DFT results

At the r2SCAN meta-GGA level, Sr2Pb4Te3Se3 (C2/m) shows an energy of mixing from SrPb2Te3 and SrPb2Se3 in the Immm structure of 18.36 meV/atom.